{"compound": "dissociation of Ir(acac)(CO)* into Ir(CO)* and acac* on the Ir(111) surface", "system": "acac: acetylacetonate", "method": "r2SCAN+rVV10//rev-vdW-DF2", "remark": "the same calculation in rev-vdW-DF2 missed its lab check; the saddle has no imaginary mode on a rigid slab", "activation barrier from the adsorbed reactant [eV]": 0.64}
{"compound": "reaction cyclo[C(CH2CH3)CH2CH2CHCH]* → EtCpH* + H* on Mo(110)", "system": "EtCpH: 1-ethylcyclopentadiene", "method": "r2SCAN+rVV10//rev-vdW-DF2", "remark": "the same calculation in rev-vdW-DF2 missed its lab check", "activation barrier from the adsorbed reactant [eV]": 0.22}
{"compound": "surface step cyclo[CH(SiH3)CHCHCHCH]* → cyclo[CH(SiH2)CHCHCHCH]* + H* on the Si-terminated C54-TiSi2(111) surface", "method": "RPBE//rev-vdW-DF2", "remark": "the reactant is unbound in this method, so this means little", "activation barrier from the adsorbed reactant [eV]": 0.18}
{"compound": "the reaction CH2C(O)CHC(CH2)O* → CH2CCHC(CH2)O* + O* on Si-terminated PtSi(011) (axes b < a < c)", "method": "rev-vdW-DF2", "remark": "this method missed its lab check; the barrier may be too low, as DFT didn't follow the whole path", "activation barrier from the adsorbed reactant [eV]": 1.60}